Computed values

scandium cobalt gallium germanide Sc<sub>3</sub>CoGa<sub>3</sub>Ge<sub>2</sub> (P-62m, hexagonal), uniaxially strained by -0.75% along [1-100] by HSE12s => density of states within about 0.2 eV of the Fermi level 0.204 states/eV per atom, energy relative to the unstrained cell 0.520 meV/atom, uniaxial stress, positive in tension -1.292 GPa
MoCo4Cu (I422) by EAM (force field) (remark: without LO-TO splitting) => top optical phonon 354 cm⁻¹
SrHfN2O8 (P-3) by MACE-MPA-0 (machine-learned potential) => elastic constant C44 10.95 GPa, Poisson's ratio (Hill average) 0.331, longitudinal speed of sound in a polycrystal 4.131 km/s, transverse speed of sound in a polycrystal 2.077 km/s, elastic Debye temperature 302.3 K
FePtNi<sub>2</sub> intermetallic (P4/mmm, tetragonal) by DFT (LDA) => density of states within about 0.2 eV of the Fermi level 0.932 states/eV per atom, spin polarisation near the Fermi level -54.70 %, largest spin moment on one atom 2.833 μB, magnetocrystalline anisotropy (positive for an easy axis) -0.231 meV/atom, magnetocrystalline anisotropy per volume (positive for an easy axis) -3.101 MJ/m³, orbital moment of the most magnetic element 0.105 μB
vanadium indium nitride V<sub>2</sub>InN (P6<sub>3</sub>/mmc, hexagonal) by SevenNet-0 (machine-learned potential) => lowest optical phonon at the zone centre (negative if imaginary) 45.05 cm⁻¹
PNO2F6 (C2/m), +2% biaxial strain in the (001) plane, other dimensions held by rev-vdW-DF2 => calculated band gap 3.17 eV
silver chromium fluoride AgCrF<sub>5</sub> (Immm, orthorhombic), magnetic ordering: ferromagnetic by DFT (LDA) => net moment 0.29 μB per atom
WPO<sub>5</sub> (C2/c, monoclinic) by PET-MAD-S 1.6 (machine-learned potential) (remark: doubtful: it relaxed to a cell whose proportions differ from the given one's by over 8%; without LO-TO splitting) => top optical phonon 1009 cm⁻¹
tantalum tungsten nitride TaWN<sub>2</sub> (P-6m2, hexagonal), (0001) in-plane biaxial strain of -2.4% by DFT (LDA) => volume 9.8 Å³ per atom
potassium hafnium telluride KHfTe<sub>2</sub> (R3m, rhombohedral) by TPSS (remark: doubtful: it includes the strain energy of another functional's geometry) => energy of formation -0.89 eV per atom
Cu6ZnO8 (Fm-3m), -1% uniaxial strain along [111] by SevenNet-l3i5 (machine-learned potential) => energy relative to the unstrained cell 0.283 meV/atom, uniaxial stress, positive in tension -0.720 GPa
ordered TiCoCuIn<sub>0.5</sub>Al<sub>0.5</sub> (P-4m2, tetragonal) by DFT (r2SCAN) => energy of formation -0.26 eV per atom
ordered In<sub>0.6</sub>Al<sub>0.4</sub>N (C2/m, monoclinic) by PET-OMAD-S (machine-learned potential) => energy of formation -0.32 eV per atom
La2S2HF (Pmma) by AM05 (remark: doubtful: it includes the strain energy of another functional's geometry) => energy relative to the P-6m2 order 4.981 meV/atom
wurtz-stannite Ag<sub>2</sub>CdGeS<sub>4</sub> by PET-MAD-S 1.6 (machine-learned potential) => energy of formation -0.47 eV per atom
TaSi<sub>7</sub>C<sub>8</sub> (P3m1, trigonal) by DFT (LDA) => density of states within about 0.4 eV of the Fermi level 0.119 states/eV per atom
strontium lanthanum tin oxide SrLa<sub>2</sub>SnO<sub>6</sub> (R-3, rhombohedral), keeping the CaLa<sub>2</sub>SnO<sub>6</sub> lattice by DFT-PBEsol => hole mass (harmonic mean over directions) 1.082 m_e
TaRhAu (I4mm), -1.2% biaxial strain in the (001) plane by DFT-PBEsol => reflectance at 589 nm 47.64 %, refractive index at 589 nm 4.848, extinction coefficient at 589 nm 1.685, refractive index at 193 nm 1.593, extinction coefficient at 193 nm 2.363
Ga2InB3N6 (P-62m) by r2SCAN+D3(BJ) => mean electron mass 0.40 electron masses
K<sub>3</sub>BiAs<sub>6</sub>Se<sub>12</sub> (P-3, trigonal), uniaxially strained by +2% along [1-100] by DFT (r2SCAN) => volume 30.4 Å³ per atom
ordered Mg<sub>0.5</sub>Cd<sub>0.5</sub>Se (Amm2, orthorhombic), (100) in-plane biaxial strain of +0.5% by hybrid DFT (HSE06) => lattice constant a 4.418 Å, lattice constant b 8.964 Å, lattice constant c 11.86 Å, density 4.167 g/cm³, mean distance to the nearest neighbour 2.599 Å, shortest distance from Cd to its first shell of neighbours 2.647 Å
CaVI4 (P2/m) by DSH => calculated band gap 5.23 eV
Mg<sub>5</sub>Zn<sub>2</sub>Se<sub>3</sub>Te<sub>4</sub> (R3m, rhombohedral) by DFT-PBEsol => volume 28.7 Å³ per atom
magnesium scandium oxide Mg<sub>2</sub>Sc<sub>6</sub>O (Fm-3m, cubic), at 6 gigapascals by DFT (LDA) => density of states within about 0.2 eV of the Fermi level 1.007 states/eV per atom
B2 PuTe by PBEsol+SOC => density of states within about 0.2 eV of the Fermi level 2.140 states/eV per atom, largest spin moment on one atom 5.206 μB, largest orbital moment on one atom, in size 2.306 μB
ordered Sr<sub>3</sub>Sn<sub>0.5</sub>Si<sub>0.5</sub>O (P4/mmm, tetragonal), keeping the Ca<sub>6</sub>SnSiO<sub>2</sub> lattice by SevenNet-l3i5 (machine-learned potential) => shear modulus (Hill average) 43.74 GPa, Young's modulus (Hill average) 117.9 GPa, elastic constant C11 186.4 GPa, elastic constant C12 110.4 GPa, elastic constant C13 91.93 GPa, elastic constant C33 204.1 GPa
In<sub>5</sub>Sn<sub>2</sub> intermetallic (C2/m, monoclinic), uniaxially strained by +1.5% along [100] by DFT (r2SCAN) => lattice constant a 11.09 Å, lattice constant b 4.755 Å, lattice constant c 7.172 Å, density 7.171 g/cm³, mean distance to the nearest neighbour 3.271 Å, shortest distance from Sn to its first shell of neighbours 3.239 Å
Pb<sub>5</sub>ZnS<sub>2</sub>Te<sub>4</sub> (Cm, monoclinic) by DFT (r2SCAN) => energy of formation -0.47 eV per atom
TaPd6Zn (P4/mmm), at 12 GPa by DFT (r2SCAN) => lattice constant a 3.853 Å, lattice constant c 7.593 Å, density 13.03 g/cm³, mean distance to the nearest neighbour 2.703 Å, shortest distance from Zn to its first shell of neighbours 2.708 Å, longest distance from Zn to its first shell of neighbours 2.725 Å
Li2SnGeS4 (Cm), -1.5% biaxial strain in the (100) plane by PET-OMat-S (machine-learned potential) => volume 21.6 Å³ per atom
ZrHfO4 (R-3m) by DFT (LDA) => energy of formation -3.91 eV per atom
Hf2ZrTiO8 (Pm) by PET-MAD-S 1.6 (machine-learned potential) => volume 19.8 Å³ per atom